First-principles data

Q: What does r2SCAN give for a pair made of O at an interstitial site and a C self-interstitial in 4H-silicon carbide (4H polytype, 0 charge state, C site with 4 Si neighbors at 1.88–1.90 Å) (remark: such values missed their lab check)?
A: The C 1s initial-state CLS (binding-energy scale, perfect-crystal reference) of one atom at a distance of 1.0 Å from the defect centre is 1.78 eV, the C 1s initial-state CLS (binding-energy scale, perfect-crystal reference) of one atom at a distance of 1.1 Å from the defect centre is -0.33 eV, the initial-state C 1s BE shift vs. pristine bulk (one atom at 2.6 Å from the defect center, lower-valued of 2 distinct environments there) is -0.23 eV, the initial-state ΔE<sub>B</sub>(C 1s) w.r.t. perfect crystal (one atom at r = 2.6 Å from defect center, higher-valued of 2 site types at this r) is -0.16 eV, the C 1s initial-state CLS (binding-energy scale, perfect-crystal reference) of one atom at a distance of 2.7 Å from the defect centre is 0.17 eV and the C 1s initial-state CLS (binding-energy scale, perfect-crystal reference) of one atom at a distance of 3.2 Å from the defect centre is -0.43 eV.

Q: What does r2SCAN give for a pair made of H at an interstitial site and a C self-interstitial in cubic diamond (carbon) (in the q = +1 charge state) (remark: such values missed their lab check)?
A: The C 1s initial-state CLS (binding-energy scale, perfect-crystal reference) of one atom at a distance of 2.1 Å from the defect centre is 0.75 eV, the initial-state contribution to the C 1s XPS binding-energy shift from the pristine crystal, averaged over 2 atoms 2.2 Å from the defect centre is 0.98 eV, the initial-state C 1s core-level binding-energy shift relative to the perfect crystal, averaged over 2 atoms 2.7 Å from the defect center (3rd highest value among 3 site types at that distance) is 0.61 eV, the initial-state C 1s core-level binding-energy shift relative to the perfect crystal, averaged over 2 atoms 2.7 Å from the defect center (2nd highest value among 3 site types at that distance) is 1.08 eV, the initial-state C 1s core-level binding-energy shift relative to the perfect crystal (single atom 2.7 Å from the defect center, highest value among 3 inequivalent sites at that distance) is 1.16 eV and the C 1s initial-state CLS (binding-energy scale, perfect-crystal reference) of one atom at a distance of 2.8 Å from the defect centre is 0.65 eV.